According to r2SCAN+U+rVV10, monoclinic MnAlCl$_{6}$ in C2 has a saturation magnetic polarisation J$_{s}$ of 0.26 T.